DFT results

- YTaN2 (space group R-3m, No. 166): r2SCAN meta-GGA basal-plane ρλ 9.294 10⁻¹⁶ Ω m², ρλ product along [001] 14.88 10⁻¹⁶ Ω m²